Computed values

Within PBE+D3, a neutral As interstitial in CuPt-ordered Ga2AsSb (space group R3m) (28-atom cell) is found to have a DOS near EF (about ±0.4 eV) of 0.122 states/eV per atom.
A (11-20)-oriented surface of rhombohedral ordered In0.2Ga0.8Sb (space group R3m, no. 160) (8.9-Å-thick slab) was studied in PBE, where its EA equals 4.0 eV.
Within EAM (force field), hexagonal WCu5 (space group P6322, no. 182) is found to have a lowest optical phonon frequency at Γ (imaginary shown as negative) of -36.85 cm⁻¹.
cubic Ta3WC4 (space group Pm-3m, no. 221) was studied in PET-OMAD-S (machine-learned potential), where its V/N equals 11 Å³/atom.